Calculated properties

* hexagonal In₃PAs₂ (P6₃mc): DFT-LDA atomic volume 26.6 Å3/atom
* monoclinic yttrium boride (Y₅B) (C2/m): SevenNet-l3i5 (machine-learned potential) atomic volume 28.0 Å3/atom